NbCaS3 (Pm-3m) by rMS-RPBEl → E_form -1.09 eV/atom
WC (F-43m) by GGA-PBEsol → E_form 0.54 eV/atom; vs experiment: WC (P-6m2): formation enthalpy = -40.2 kJ/mol (298 K)